InSb2Te4 (No. 166), nanosheet, 1 layer thick | r2SCAN+D3(BJ) | formation energy per atom -0.14 eV/atom
nickel germanide Ni2Ge (No. 194), zirconium at the nickel position (ZrNi) (14-fold site), 1 in every 24 substituted | hybrid DFT (HSE06) | substitution energy E_sub -0.47 eV